First-principles data

amorphous Al2O3 with 7.2 F per nm², surface Al atom (bonded to F and 3 O, and to O of the adsorbate; 1.5 Å below the adsorbate-free surface's top heavy atom) beside intact adsorbed AlMe2(OiPr), coverage 0.90 per nm² by r²SCAN ΔSCF on r²SCAN+rVV10 geometries (remark: its lab check passed, but had no case like this; one small patch, and a learned potential made the glass; the surface is metastable, as it has a lower form; a bond of the surface opens) -> Al 2p3/2 relative binding energy (substrate line set to zero) 0.41 eV, initial-state contribution to the substrate-referenced aluminum 2p3/2 binding-energy shift 0.29 eV, relaxation contribution to the Al 2p3/2 chemical shift with respect to the substrate peak 0.12 eV